We ran r2SCAN+rVV10 on the band of the Si-H stretch of SiH3 bonded to O (the higher in wavenumber of 2 such; 2 modes per cell) at the reacting site before the step O-SiH3* + H2O → O-SiH2(OH)* + H2 (earlier: SiH3(NiPr2) binds at O-H and loses NiPr2 as HNiPr2) on α-cristobalite SiO2(101) with 4.9 single silanols per nm² (1.6 nm² cell) and found that its mean length of the bonds involved in the stretch is 1.479 Å and its longitudinal Cartesian force constant between the bonded atoms is 17.0 eV/Å².
When the band of the antisymmetric N-H stretch of weakly hydrogen-bonded NH2 bonded to Si (one mode per cell) at the reacting site after the step N-H* + MoO2Cl2 → N-MoO2Cl* + HCl on Si(100)-(2×1), with one NH2 and one H on each dimer, and every NH2 on the same side of the row (1.2 nm² cell) is calculated with rev-vdW-DF2 (remark: the product may have lower forms), the mean length of the bonds involved in the stretch is 1.020 Å.